First-principles data

With optB88-vdW//rev-vdW-DF2, we obtain for NH2NH adsorbed on a Ru(10-15) slab already carrying 1.2 chd per nm² (1.69 nm² cell, chd: 1,3-cyclohexadiene) (remark: the same calculation in rev-vdW-DF2 missed its lab check on clean surfaces) a formation energy ΔEf with respect to gaseous NH3 and H2 of 0.13 eV.